Q: What does DFT-LDA give for Al substituting for In in CsCl-type RhIn (space group Pm-3m) (1 in 16)?
A: The average DOS within approximately ±0.4 eV of the Fermi level is 0.516 states/eV per atom.